Calculations on Ni on Ag's site in BaAgSF (P4/nmm) with r2SCAN with HSE06 band edges (remark: further charges may be stable) yield a ZPL energy for hole capture by the 0 charge state of 1.27 eV, a structural relaxation energy after a defect of charge 0 captures a hole of 0.84 eV, an average phonon energy ⟨ħω⟩ for hole trapping at a defect of charge 0 of 15 meV, a lower-bound estimate of the Huang–Rhys parameter S for hole trapping in charge state 0 of 56.5 and a ΔEb (classical, nonradiative hole capture, q = 0) of 0.05 eV. Calculations on a F antisite on the As site (F_As) in BaZnAsF (P4/nmm) with r2SCAN with HSE06 band edges (remark: further charges may be stable) yield a zero-phonon line energy E_ZPL for capture of an electron by the defect with charge +1 of 0.64 eV, a lattice relaxation energy for electron capture by the +1 charge state of 0.69 eV, an average vibrational quantum for electron capture by a centre of charge +1 of 13 meV, a lower bound on the HR factor for electron capture at charge +1 of 51.7 and a classical activation energy for non-radiative electron capture by a centre of charge +1 of 0.00 eV. Calculations on substitutional Cl on the O site (Cl_O) in SrAs2O6 (P-31m) with r2SCAN with HSE06 band edges (remark: further charges may be stable) yield a ZPL energy for hole capture by the -1 charge state of 4.37 eV, a structural relaxation energy after a defect of charge -1 captures a hole of 1.47 eV, an average phonon energy ⟨ħω⟩ for hole trapping at a defect of charge -1 of 55 meV, a lower-bound estimate of the Huang–Rhys parameter S for hole trapping in charge state -1 of 26.5, a ΔEb (classical, nonradiative hole capture, q = -1) of 1.43 eV and a peak emission energy Eem for hole capture at charge -1 (if radiative) of 2.90 eV. With r2SCAN+rVV10 with HSE06 band edges, we obtain for the O vacancy (V_O) in Ba4O3 (P-43m) (remark: further charges may be stable) a zero-phonon line energy E_ZPL for capture of an electron by the defect with charge 0 of 0.25 eV, a lattice relaxation energy for electron capture by the 0 charge state of 0.08 eV, a peak emission energy Eem for electron capture at charge 0 (if radiative) of 0.18 eV and a PL FWHM (300 K, electron capture, initial charge 0) of 0.15 eV. With HSE06, we obtain for substitutional As on the W site (As_W) in 2H-tungsten disulfide (remark: further charges may be stable) a zero-phonon line energy E_ZPL for capture of an electron by the defect with charge 0 of 1.24 eV, a lattice relaxation energy for electron capture by the 0 charge state of 0.03 eV, a peak emission energy Eem for electron capture at charge 0 (if radiative) of 1.20 eV and a PL FWHM (300 K, electron capture, initial charge 0) of 0.09 eV. With HSE06, we obtain for a N antisite on the Al site (N_Al) in wurtzite aluminum nitride a ZPL energy for hole capture by the -1 charge state of 2.81 eV, a structural relaxation energy after a defect of charge -1 captures a hole of 1.37 eV, an average phonon energy ⟨ħω⟩ for hole trapping at a defect of charge -1 of 65 meV, a lower-bound estimate of the Huang–Rhys parameter S for hole trapping in charge state -1 of 21.0, a ΔEb (classical, nonradiative hole capture, q = -1) of 0.38 eV and a peak emission energy Eem for hole capture at charge -1 (if radiative) of 1.44 eV. With r2SCAN+rVV10 with HSE06 band edges, we obtain for the S vacancy (V_S) in ScPSe3S (P-1) (remark: further charges may be stable) a zero-phonon line energy E_ZPL for capture of an electron by the defect with charge +1 of 1.60 eV, a lattice relaxation energy for electron capture by the +1 charge state of 0.53 eV, an average vibrational quantum for electron capture by a centre of charge +1 of 32 meV, a lower bound on the HR factor for electron capture at charge +1 of 16.8, a classical activation energy for non-radiative electron capture by a centre of charge +1 of 0.53 eV and a peak emission energy Eem for electron capture at charge +1 (if radiative) of 1.06 eV. Calculations on W on Ta's site in LaTa3O9 (C2/m) (site 4i at 0.25 0 0.73) with r2SCAN with HSE06 band edges (remark: further charges may be stable) yield a ZPL energy for hole capture by the 0 charge state of 3.21 eV, a structural relaxation energy after a defect of charge 0 captures a hole of 0.80 eV, an average phonon energy ⟨ħω⟩ for hole trapping at a defect of charge 0 of 91 meV, a lower-bound estimate of the Huang–Rhys parameter S for hole trapping in charge state 0 of 8.8, a ΔEb (classical, nonradiative hole capture, q = 0) of 1.79 eV and a peak emission energy Eem for hole capture at charge 0 (if radiative) of 2.40 eV. Calculations on substitutional Zr on the Ga site (Zr_Ga) in zincblende gallium arsenide with HSE06 yield a ZPL energy for hole capture by the 0 charge state of 1.05 eV, a structural relaxation energy after a defect of charge 0 captures a hole of 0.11 eV, a peak emission energy Eem for hole capture at charge 0 (if radiative) of 0.95 eV and a 300 K emission peak width (FWHM) for capture of a VBM hole by the 0 charge state of 0.18 eV. With r2SCAN with HSE06 band edges, we obtain for a N antisite on the B site (N_B) in Sr2BN2F (Pnma) (remark: further charges may be stable) a zero-phonon line energy E_ZPL for capture of an electron by the defect with charge +2 of 2.43 eV. With HSE06, we obtain for a Cu interstitial (Cu_i) in magnesium oxide (MgO) (Fm-3m) (remark: further charges may be stable) a zero-phonon line energy E_ZPL for capture of an electron by the defect with charge +2 of 5.54 eV, a lattice relaxation energy for electron capture by the +2 charge state of 1.36 eV, an average vibrational quantum for electron capture by a centre of charge +2 of 75 meV, a classical activation energy for non-radiative electron capture by a centre of charge +2 of 3.22 eV, a peak emission energy Eem for electron capture at charge +2 (if radiative) of 4.18 eV and a PL FWHM (300 K, electron capture, initial charge +2) of 0.80 eV. With r2SCAN with HSE06 band edges, we obtain for substitutional vanadium on the Te site in BaTe4O9 (C2/c) (site 8f at 0.11 0.17 0.28) a ZPL energy for hole capture by the 0 charge state of 2.46 eV, a structural relaxation energy after a defect of charge 0 captures a hole of 1.23 eV, an average phonon energy ⟨ħω⟩ for hole trapping at a defect of charge 0 of 66 meV, a lower-bound estimate of the Huang–Rhys parameter S for hole trapping in charge state 0 of 18.6, a ΔEb (classical, nonradiative hole capture, q = 0) of 0.31 eV and a peak emission energy Eem for hole capture at charge 0 (if radiative) of 1.23 eV. Calculations on a W antisite on the Te site (W_Te) in BaW2TeO9 (P2_1) with r2SCAN with HSE06 band edges yield a ZPL energy for hole capture by the +1 charge state of 3.41 eV, a structural relaxation energy after a defect of charge +1 captures a hole of 0.94 eV, an average phonon energy ⟨ħω⟩ for hole trapping at a defect of charge +1 of 72 meV, a ΔEb (classical, nonradiative hole capture, q = +1) of 1.61 eV, a peak emission energy Eem for hole capture at charge +1 (if radiative) of 2.46 eV and a 300 K emission peak width (FWHM) for capture of a VBM hole by the +1 charge state of 0.65 eV. With r2SCAN+rVV10 with HSE06 band edges, we obtain for the Be self-interstitial (Be_i) in ZnBeTe2 (Pmn2_1) a zero-phonon line energy E_ZPL for capture of an electron by the defect with charge +1 of 1.65 eV, a lattice relaxation energy for electron capture by the +1 charge state of 0.16 eV, an average vibrational quantum for electron capture by a centre of charge +1 of 37 meV, a peak emission energy Eem for electron capture at charge +1 (if radiative) of 1.49 eV and a PL FWHM (300 K, electron capture, initial charge +1) of 0.23 eV. Calculations on a Bi antisite on the La site (Bi_La) in Ba2LaBiO6 (C2/m) with r2SCAN with HSE06 band edges (remark: further charges may be stable) yield a zero-phonon line energy E_ZPL for capture of an electron by the defect with charge +1 of 1.87 eV, a lattice relaxation energy for electron capture by the +1 charge state of 0.58 eV, an average vibrational quantum for electron capture by a centre of charge +1 of 63 meV, a lower bound on the HR factor for electron capture at charge +1 of 9.2, a classical activation energy for non-radiative electron capture by a centre of charge +1 of 0.73 eV and a peak emission energy Eem for electron capture at charge +1 (if radiative) of 1.29 eV. With r2SCAN with HSE06 band edges, we obtain for a W antisite on the Zr site (W_Zr) in zirconium tungstate (ZrW2O8) (P2_13) (remark: further charges may be stable) a ZPL energy for hole capture by the +1 charge state of 3.09 eV, a structural relaxation energy after a defect of charge +1 captures a hole of 0.70 eV, an average phonon energy ⟨ħω⟩ for hole trapping at a defect of charge +1 of 108 meV, a ΔEb (classical, nonradiative hole capture, q = +1) of 2.06 eV, a peak emission energy Eem for hole capture at charge +1 (if radiative) of 2.39 eV and a 300 K emission peak width (FWHM) for capture of a VBM hole by the +1 charge state of 0.66 eV.